Simulation summary

At the r2SCAN with HSE06 band edges level, a F atom occupying a S lattice site (FS) in BiGa$_2$S$_4$ [P4/nnc] (remark: further charges may be stable) shows an emission linewidth at room temperature for hole capture by the -1 charge state of 0.56 eV.